Computed values

* reaction GeH2(CF3)⁺(g) → GeH(CF3)(g) + H⁺(g): ωB97M-V//ωB97X-D3(BJ) (remark: not checked against measurements) reaction energy for dissociation at 0 K 7.34 eV
* gas-phase reaction SiCl3(OSiH3)⁻ → SiCl2(OSiH3)⁻ + Cl: ωB97M-V//ωB97X-D3(BJ) (remark: not checked against measurements) reaction energy for dissociation at 0 K 2.54 eV
* the gas-phase dissociation Ru(C2H4)(CO)2⁻ → Ru(CO)2⁻ + C2H4: ωB97M-V//ωB97X-D3(BJ) (remark: not checked against measurements) reaction energy for dissociation at 0 K 1.84 eV
* gas-phase reaction TaFCl⁻ → TaCl⁻ + F: ωB97M-V//ωB97X-D3(BJ) (remark: not checked against measurements; includes a large, rough spin-orbit shift; a ground state's spin is unsure) reaction energy for dissociation at 0 K 6.93 eV
* gas-phase elimination of the NO⁻ anion from Co(CO)2(NO)(NH3)⁻ to leave Co(CO)2(NH3): ωB97M-V//ωB97X-D3(BJ) (remark: not checked against measurements; spin-contaminated; the ion is at best metastable) reaction energy for dissociation at 0 K 2.01 eV
* gas-phase dissociation ZnEt(SH)⁺ → Zn(SH)⁺ + C2H5: ωB97M-V//ωB97X-D3(BJ) (remark: not checked against measurements) reaction energy for dissociation at 0 K 1.95 eV
* the gas-phase dissociation RuCpMe(CO)2⁺ → RuCp(CO)2 + CH3⁺: ωB97M-V//ωB97X-D3(BJ) (remark: not checked against measurements) reaction energy for dissociation at 0 K 4.37 eV
* the gas-phase dissociation TaCl(NH2)⁻ → TaCl + NH2⁻: ωB97M-V//ωB97X-D3(BJ) (remark: not checked against measurements; a ground state's spin is unsure) reaction energy for dissociation at 0 K 4.79 eV
* the gas-phase dissociation ZnCl(OSiH3)⁺ → Zn(OSiH3)⁺ + Cl: ωB97M-V//ωB97X-D3(BJ) (remark: not checked against measurements) reaction energy for dissociation at 0 K 2.87 eV
* gas-phase dissociation Mo(CF3)F5⁺ (rearranged) → Mo(CF3)F4⁺ (rearranged) + F: ωB97M-V//ωB97X-D3(BJ) (remark: not checked against measurements) reaction energy for dissociation at 0 K 4.23 eV
* the gas-phase dissociation PdCp(OH)⁺ → Pd(OH)⁺ + Cp: ωB97M-V//ωB97X-D3(BJ) (remark: not checked against measurements) reaction energy for dissociation at 0 K 3.56 eV
* gas-phase dissociation CH2=CF⁺ → CF⁺ + CH2, parent molecule: 1-fluorovinyl radical: ωB97M-V//ωB97X-D3(BJ) (remark: not checked against measurements) reaction energy for dissociation at 0 K 5.78 eV
* F⁻ + Cu(NH2) dissociation channel of isolated CuF(NH2)⁻: ωB97M-V//ωB97X-D3(BJ) (remark: not checked against measurements; the double hybrid and the other functionals disagree) reaction energy for dissociation at 0 K 3.25 eV
* the gas-phase dissociation SnMeBr⁻ → SnMe + Br⁻: ωB97M-V//ωB97X-D3(BJ) (remark: not checked against measurements) reaction energy for dissociation at 0 K 1.39 eV
* the gas-phase dissociation Ag(dmae)⁻ (rearranged) → Ag + dmae⁻, dmae: 2-dimethylaminoethoxo: ωB97M-V//ωB97X-D3(BJ) (remark: not checked against measurements) reaction energy for dissociation at 0 K 1.35 eV
* gas-phase dissociation SiCpMe⁺ → SiCp + CH3⁺: ωB97M-V//ωB97X-D3(BJ) (remark: not checked against measurements) reaction energy for dissociation at 0 K 5.63 eV
* IrHCl2⁺ formation from gaseous IrH2Cl2⁺ by neutral loss of H: ωB97M-V//ωB97X-D3(BJ) (remark: not checked against measurements) reaction energy for dissociation at 0 K 3.02 eV
* the gas-phase dissociation SiH3F⁺ (in loosely held pieces) → SiH2F + H⁺: ωB97M-V//ωB97X-D3(BJ) (remark: not checked against measurements) reaction energy for dissociation at 0 K 6.37 eV
* the gas-phase dissociation SnCl3(NC4H8)⁻ → SnCl2(NC4H8) + Cl⁻, ligand: pyrrolidino: ωB97M-V//ωB97X-D3(BJ) (remark: not checked against measurements) reaction energy for dissociation at 0 K 1.59 eV
* the gas-phase dissociation GaMe2F⁻ → GaMe2⁻ + F: ωB97M-V//ωB97X-D3(BJ) (remark: not checked against measurements) reaction energy for dissociation at 0 K 4.99 eV
* O atom loss from the rearranged gas-phase NiOBr⁺ ion to give NiBr⁺: ωB97M-V//ωB97X-D3(BJ) (remark: not checked against measurements; unsure, as CCSD(T) disagrees; a ground state's spin is unsure) reaction energy for dissociation at 0 K 2.33 eV
* gas-phase dissociation HfCl3(NHMe)⁻ → HfCl2(NHMe) + Cl⁻: ωB97M-V//ωB97X-D3(BJ) (remark: not checked against measurements) reaction energy for dissociation at 0 K 2.38 eV
* reaction SbClBr2⁺(g) → SbBr2(g) + Cl⁺(g): ωB97M-V//ωB97X-D3(BJ) (remark: not checked against measurements) reaction energy for dissociation at 0 K 6.30 eV
* gas-phase dissociation MoCpH(CO)⁺ → MoCp(CO)⁺ + H: ωB97M-V//ωB97X-D3(BJ) (remark: not checked against measurements) reaction energy for dissociation at 0 K 2.45 eV
* gas-phase dissociation SnCpCl3⁺ → SnCl3⁺ + Cp: ωB97M-V//ωB97X-D3(BJ) (remark: not checked against measurements) reaction energy for dissociation at 0 K 2.36 eV
* the gas-phase dissociation Si2H5Cl⁺ → SiH2ClSiH2⁺ (rearranged) + H, parent molecule: chlorodisilane: ωB97M-V//ωB97X-D3(BJ) (remark: not checked against measurements) reaction energy for dissociation at 0 K 1.35 eV
* gas-phase dissociation HfCl(NMe2)2⁻ → Hf(NMe2)2 + Cl⁻: ωB97M-V//ωB97X-D3(BJ) (remark: not checked against measurements) reaction energy for dissociation at 0 K 2.01 eV
* gas-phase elimination of the NH2⁻ anion from InF(NH2)⁻ to leave InF: ωB97M-V//ωB97X-D3(BJ) (remark: not checked against measurements) reaction energy for dissociation at 0 K 2.55 eV
* gas-phase dissociation AlCl2(NMe3)⁻ → AlCl2⁻ + NMe3: ωB97M-V//ωB97X-D3(BJ) (remark: not checked against measurements) reaction energy for dissociation at 0 K 0.37 eV
* gas-phase dissociation IrMe(CO)2⁻ → Ir(CO)2⁻ + CH3: ωB97M-V//ωB97X-D3(BJ) (remark: not checked against measurements; unsure, as CCSD(T) disagrees) reaction energy for dissociation at 0 K 2.19 eV
* gas-phase dissociation SnMe2(CF3)⁻ → SnMe(CF3)⁻ + CH3: ωB97M-V//ωB97X-D3(BJ) (remark: not checked against measurements) reaction energy for dissociation at 0 K 2.50 eV
* dissociation of Si(OSiH3)⁻ into Si⁻ and SiH3O in the gas phase: ωB97M-V//ωB97X-D3(BJ) (remark: not checked against measurements) reaction energy for dissociation at 0 K 4.61 eV